First-principles data

bare Ru(0001) slab, surface Ru atom (bonded to H and 9 Ru; level with the adsorbate-free surface's top heavy atom) beside intact adsorbed Mo(NtBu)2(NMe2)2, 0.63 nm⁻² coverage by r2SCAN ΔSCF on r2SCAN+rVV10 geometries (remark: its lab check passed, but had no case like this; partly dissociated, with a bond stretched by over 18%) → core-level Ru 3d5/2 binding energy (from the Fermi level, calibrated to one measured line) 279.64 eV, core-level Ru 3d5/2 binding-energy shift (relative to the substrate's own line) -0.35 eV, initial-state part of the Ru 3d5/2 shift (relative to the substrate's own line) -0.29 eV, final-state (screening) part of the Ru 3d5/2 shift (relative to the substrate's own line) -0.06 eV